a free-standing (0001) film of 10 cation layers cut from wurtzite (P63mc) GaN, bare
functional: r²SCAN+rVV10
remark: not checked against measurements; the relaxation didn't fully converge; includes the effect of the field from its faces' net charge
excess stress per surface in the direction of the 3.19 Å cell edge (positive values tensile): -2.43 N/m
excess stress per surface transverse to the 3.19 Å cell edge (positive values tensile): -2.46 N/m
per-face excess shear stress magnitude along the 3.19 Å cell vector: 0.02 N/m

Ru (Fm-3m), slip by 1/6[11-2] on (111), under 2% tensile biaxial strain in the plane
functional: DFT-r2SCAN
remark: not checked against measurements
γ_us (normal relaxation only): 493 mJ/m²
normalised shear displacement at the peak of the γ-line, out-of-plane relaxation only: 0.45
τ_max (relaxed only along the normal): 10.79 GPa
generalised stacking fault energy at complete slip, with relaxation restricted to the normal direction: -747 mJ/m²

low quartz (silicon(IV) oxide), Mg-H pair (Mg_Si–H_i), total magnetization (μB): 1 for q = +2, 0 for q = +1
functional: DD-r²SCAN
remark: it has rearranged away from the named sites; the same atoms are lower as another defect
double donor level (2+/+) above E_v: 2.19 eV
double donor level (2+/+) below E_c: 8.39 eV

Al(C2H5)Cl2 on the mixed aluminum/cobalt-terminated CoAl (110) surface
functional: detailed balance with unit sticking on RPBE//rev-vdW-DF2
remark: the same calculation in rev-vdW-DF2 missed its lab check on binding energies; some starts fell apart, so it may be short-lived
log10(k_des/s⁻¹) at 200 °C: 10.0
log10(k_des/s⁻¹) at 300 °C: 11.2
log10(k_des/s⁻¹) at 400 °C: 12.0

bare (0001) face of alpha-phase Al2O3, reaction Al* + 3 CF3COOH(g) → Al vacancy holding 3 H + Al(CF3COO)3(g) at a top Al atom (originally bonded to 3 O), A = 1.37 nm² per surface cell
functional: r²SCAN+rVV10
remark: this method missed its lab check on which materials etch
overall reaction energy, normalised to the number of atoms removed: -2.09 eV

SiCl2CH3* on Si-terminated t-MoSi2(112)
functional: RPBE//rev-vdW-DF2
remark: the same calculation in rev-vdW-DF2 missed its lab check; some starts fell apart, so it may be short-lived
formation energy ΔE_f with respect to gaseous CH4, SiH4, HCl and H2: -1.67 eV

reaction cyclo[C(CH3)CH2CH2CHCH]* → MeCpH* + H* on Ir(111), MeCpH: 1-methylcyclopentadiene
functional: rev-vdW-DF2
remark: not checked against measurements
ΔE_rxn (species adsorbed separately): -0.55 eV

surface reaction SiF2CH3_ads → CH3_ads + SiF2_ads on Mo5Si3(110), Si termination
functional: harmonic transition-state theory on optB88-vdW//rev-vdW-DF2
remark: the same calculation in rev-vdW-DF2 missed its lab check on barriers
log10(k_f/s⁻¹) at 200 °C: 0.1
log10(k_f/s⁻¹) at 300 °C: 2.3
log10(k_f/s⁻¹) at 400 °C: 3.8
log10 of the reverse reaction rate per site in s⁻¹ at unit coverages and 300 °C: 2.6

gas-phase reaction GaMe2Br → GaMeBr + Me
functional: ωB97M(2)//PBE0-D3(BJ)
remark: not checked against measurements
reaction enthalpy for bond cleavage at 298 K: 316.5 kJ/mol

pair of neutral Be and S atoms in vacuum, lowest-energy spin-unrestricted solution found
functional: scalar-relativistic r²SCAN
⟨S²⟩(R = 0.07 Å): 2.00
⟨S²⟩(R = 0.1 Å): 2.00
⟨S²⟩(R = 0.125 Å): 2.00
⟨S²⟩(R = 0.15 Å): 2.00
⟨S²⟩(R = 0.2 Å): 0.00
⟨S²⟩(R = 0.25 Å): 0.00

beta-gallium sesquioxide (C2/m, no. 12), Ni in an interstitial position (Ni_i), atoms exchanged with reservoirs of the pure elements
functional: DFT-HSE06
remark: a lower state may be missing; a hybrid suits this metal reservoir poorly; not checked against measurements
formation energy with the Fermi level at midgap: 0.84 eV
stable charge state q at midgap E_F: 2 e
formation energy in the +4 charge state with the Fermi level at the valence band maximum: -4.12 eV
formation energy in the +3 charge state with the Fermi level at the valence band maximum: -3.79 eV
formation energy in the +2 charge state with the Fermi level at the valence band maximum: -3.38 eV
formation energy in the +1 charge state with the Fermi level at the valence band maximum: -0.76 eV

monoclinic zirconium(IV) oxide (P2_1/c, no. 14), substitutional Li impurity at the Zr site (Li_Zr), ground-state structure at each charge state q
functional: DFT-HSE06
remark: not checked against measurements
ΔE^f (q = -1, E_F = E_v, hydrostatic, ΔV/V_0 = -1.5%): 28 meV
ΔE^f (q = -1, E_F = E_v, hydrostatic, ΔV/V_0 = +1.5%): 10 meV
strain-induced shift in formation energy under -2% in-plane biaxial strain on (001), q = -1, E_F = E_VBM: 22 meV
change in defect formation energy at -1% strain under uniaxial stress along [100], charge state -1, Fermi level at the VBM: 80 meV
change in defect formation energy at +1% strain under uniaxial stress along [100], charge state -1, Fermi level at the VBM: -76 meV

hydroxylated monoclinic HfO2(-111), with 2.3 terminal OH and 2.3 bridging OH per nm², reaction (O)2Hf(NEtMe)2* + H2O → (O)2Hf(NEtMe)(OH)* + HNEtMe (co-reactant's ligand exchange; following O-H* + Hf(NEtMe)4 → O-Hf(NEtMe)3* + HNEtMe and then O-H* + O-Hf(NEtMe)3* → (O)2Hf(NEtMe)2* + HNEtMe; the grafted Hf is bonded to three O of the surface), 1.31 nm² cell
functional: RPBE//r²SCAN+rVV10
remark: r2SCAN+rVV10 missed its lab check on barriers
surface reaction barrier from the adsorbed reactant, E_act: 0.64 eV
E_TS − E(separated reactants): 0.04 eV
reverse activation energy from the adsorbed products: 0.77 eV
energetic span of the reaction path, desorption included (largest rise from any state to a later one): 0.64 eV

Se⁺ + H + 2e⁻ channel of gas-phase SeH electron ionization
functional: PBE0-D3(BJ)//ωB97X-D3(BJ)
remark: not checked against measurements
reaction threshold energy from thermochemistry at 0 K: 12.90 eV

H interstitial near the amorphous HfO2/amorphous Al2O3 interface, within amorphous Al2O3, 1.9 Å off interface 2, attached to 1 O in charge state q = +1, to 2 Hf in charge state q = -1, electron chemical potential at the VBM of a-HfO2, H2 molecules as reference
functional: DFT-HSE06
remark: one site in one model; the H stays a proton, with its electrons on the stack's own atoms; not checked against measurements
defect formation energy in charge state 0: 1.70 eV

aluminium nitride (P6_3mc, no. 186), hexagonal wurtzite, compressive loading parallel to [2-1-10], cell otherwise free to deform
functional: DFT-r2SCAN
compressive Cauchy stress at a compressive strain of 12%: 58.9 GPa
compressive Cauchy stress at a compressive strain of 14%: 72.8 GPa